DFT results

1. MgCd2O3 (Cmc21), (310) surface, ending in O over MgCd2O2, from the bulk band edges: DFT (r2SCAN) IP 6.00 eV
2. BaBiFMn (P4/nmm), (103) surface, outermost layer Ba, subsurface MnBiF, from the bulk band edges: hybrid DFT (HSE06) IP 3.65 eV
3. Tl4SrMn3F12 (Im-3m), (310) surface, ending in 2 F (out of 3 F) over Tl2Mn2F2, from the bulk band edges: r2SCAN+U IP 4.98 eV
4. 2H-AgInO$_{2}$ (P6$_{3}$/mmc), (11$\bar{2}$0) surface, outermost layer AgInO$_{2}$, subsurface AgInO$_{2}$, from the bulk band edges: hybrid DFT (HSE06) IP 5.78 eV
5. ordered Sc$_{0.25}$Ga$_{0.75}$N (Cm), (11$\bar{1}$) surface, outermost layer Ga$_{2}$N$_{2}$, subsurface ScGaN$_{2}$, from the bulk band edges: hybrid DFT (HSE06) IP 6.84 eV